uranium oxyselenide (UOSe) (P4/nmm), (100)-oriented surface, thickness t = 3.8 Å / MS0 (remark: doubtful: it includes the strain energy of another functional's geometry) / surface energy: 0.26 J m-2